Task: estimate the LDA result for omega-WB2.
Answer: density of states N(E) averaged over approximately E_F ± 0.4 eV 0.281 states/eV per atom

Task: estimate the r²SCAN result for La5Re3NiO16 (P-1).
Answer: largest atomic spin magnetic moment 1.640 Bohr magnetons

Q: What does rVV10+SOC give for AuTh (Cmcm) (+0.5% biaxial strain parallel to (001))?
A: The density of states N(E) averaged over approximately E_F ± 0.2 eV is 1.093 states/eV per atom and the mean carrier speed at the Fermi energy is 2.966 10⁵ m/s.

Q: What does PBEsol give for ordered MnS0.8Se0.2 (Cm) (lattice parameters set to Cd5S4Se values)?
A: The largest atomic spin magnetic moment is 4.420 Bohr magnetons.

Task: estimate the rev-vdW-DF2 result for TaWS3Te (P3m1).
Answer: calculated band gap 0.00 eV

Task: estimate the rVV10 result for SnHfS2Se2 (P3m1) ([11-20] axis strained by -2.25%, remaining dimensions unchanged) (remark: without LO-TO splitting).
Answer: ω_max(Γ) 314 cm^-1

Task: estimate the PBE result for WZrSi2 (Pmmm) (at 3 gigapascals).
Answer: density of states N(E) averaged over approximately E_F ± 0.2 eV 0.552 states/eV per atom and mean carrier speed at the Fermi energy 5.443 10⁵ m/s

Q: What does LDA give for Pt2Th (Fd-3m)?
A: The volume is 19.0 A^3/atom.